InGaZnO<sub>4</sub> quenched into the amorphous state at 270 K ps⁻¹, Zn atom (bonded to 4 O; 3.28 Å from the defect) at an O vacancy (charge +2; the missing O was bonded to 1 In, 1 Ga and 1 Zn; nearest metals In at 2.6 Å, Zn at 2.7 Å, Zn at 2.8 Å, Ga at 2.9 Å and In at 3.1 Å) by DFT (r2SCAN) (remark: such values missed their lab check; a learned potential made the glass; includes a lasting rearrangement of the glass) → ⁶⁷Zn quadrupole coupling constant (C_Q) 33.0 MHz, EFG asymmetry parameter η 0.61